Simulation summary

When LaMnB in #129 is calculated with r2SCAN, the volumetric mass density is 5.80 g/cm3, the E_compound − E_competing phases is 74 meV atom⁻¹, the crystal binding energy relative to isolated atoms is 4.69 eV atom⁻¹ and the density of states at the Fermi energy is 0.50 per eV per atom. When α-FeSO4 is calculated with r2SCAN+U+rVV10, the volumetric mass density is 3.69 g/cm3 and the E_compound − E_competing phases is -69 meV atom⁻¹. As measured, FeSO4 (Cmcm) has a density of 3.65 g/cm³ (α, CrVO4 type, powder, X-ray density).